First-principles data

compound	system	method	remark	result
one Sc atom on a free-standing octahedral (1T) PtS2 monolayer missing one S atom from the upper face and a nearest S atom from the lower face	-	RPBE on r2SCAN+rVV10 geometries	not checked against measurements; the empty opening is metastable; leaving the opening costs more; a lower state that displaces an atom of the sheet isn't counted	barrier to pass through the sheet from its deepest site 0.88 eV
bixbyite In2O3	vacancy–Mg defect pair (Va_In–Mg_In), 6-fold O-coordinated In site (mean distance 2.18 Å) and 6-fold O-coordinated In site (mean distance 2.19 Å), total magnetic moment 3 μB for q = +1 and 2 μB for q = 0	hybrid DFT (HSE06)	the same atoms are lower as another defect; the carrier changes its orbital on the way; the host also self-traps holes; such barriers missed their lab check, and real ones can be far lower	Marcus capture barrier (hole capture at charge 0) 0.01 eV